Calculated properties

Calculations on Cs2KRbTe6 [Cm] with TPSSh (remark: doubtful: it includes the strain energy of another functional's geometry) yield a mixing enthalpy with respect to Cmc21 CsRbTe3 and Cmc21 CsKTe3 of 0.551 meV atom⁻¹.